We ran DFT (r2SCAN) on the (101) facet of Mg8Pd40BiSb7 [I4/mmm, No. 139] and found that its surface energy is 1.2 J/m2.
We ran DFT (r2SCAN) on the (111) facet of Tb2Ni2Al [Cmmm, No. 65] (ISPIN = 1) and found that its surface energy is 1.3 J/m2.